{"formula": "orthorhombic CuSi₃Sr₂", "sg": "Fmmm", "xc": "r²SCAN", "V/N [Å3/atom]": 22.6}
{"formula": "hexagonal AlPdSc", "sg": "P6̄2m", "xc": "r²SCAN", "V/N [Å3/atom]": 17.5}
{"formula": "orthorhombic AgCd₂InS₄", "sg": "Pmn2₁", "xc": "r²SCAN+rVV10", "V/N [Å3/atom]": 24.7}
{"formula": "tetragonal PbSnTe₂", "sg": "P4/mmm", "xc": "r²SCAN+rVV10", "V/N [Å3/atom]": 33.0}
{"formula": "orthorhombic K₂SbSn", "sg": "Pbcm", "xc": "r²SCAN", "V/N [Å3/atom]": 36.0}
{"formula": "Cs3Tl7Bi4", "sg": "Immm", "xc": "r²SCAN+rVV10", "V/N [Å3/atom]": 36.7}
{"formula": "rhombohedral BiO₃Y", "sg": "R3c", "xc": "r²SCAN+rVV10", "V/N [Å3/atom]": 15.5}
{"formula": "HfPt5P", "sg": "P4/mmm", "xc": "r²SCAN", "V/N [Å3/atom]": 15.8}